Calculated properties

ZrP (zirconium monophosphide) in R3m, no. 160 was studied in DFT (r2SCAN), where its phonon-limited resistivity at 300 K equals 38.4 μΩ cm.

La3CuAl3Ge2 in P-62m was studied in DFT-PBEsol, where its phonon-limited resistivity at 300 K equals 88.1 μΩ cm.

Ti2GaC MAX phase in P63/mmc was studied in DFT (r2SCAN), where its phonon-limited resistivity at 300 K equals 14.7 μΩ cm.

La4PSe3 in Pm-3m was studied in DFT (r2SCAN), where its phonon-limited resistivity at 300 K equals 20.0 μΩ cm.

TcY2H6 in Fm-3m, no. 225 was studied in DFT (r2SCAN), where its phonon-limited resistivity at 300 K equals 141.8 μΩ cm.

SnLa in Cmcm, no. 63 was studied in DFT (r2SCAN), where its phonon-limited resistivity at 300 K equals 60.8 μΩ cm.

Ti2SiH in I4/mcm, no. 140 was studied in DFT (r2SCAN), where its phonon-limited resistivity at 300 K equals 33.4 μΩ cm.

Within DFT (r2SCAN), Sc3Be8Si2P6 in P-3m1 is found to have a phonon-limited resistivity at 300 K of 33.0 μΩ cm.

Within DFT-PBEsol, La2PI2 in P-3m1, no. 164 is found to have a phonon-limited resistivity at 300 K of 41.6 μΩ cm.

Within DFT-PBEsol, AlPdMgLi in F-43m, no. 216 is found to have a phonon-limited resistivity at 300 K of 5.5 μΩ cm.

Within DFT (r2SCAN), Ni2BeSi2 in P-3m1 is found to have a phonon-limited resistivity at 300 K of 7.0 μΩ cm.

ZnPd2Sr2 in Immm, no. 71 was studied in DFT (r2SCAN), where its phonon-limited resistivity at 300 K equals 13.5 μΩ cm.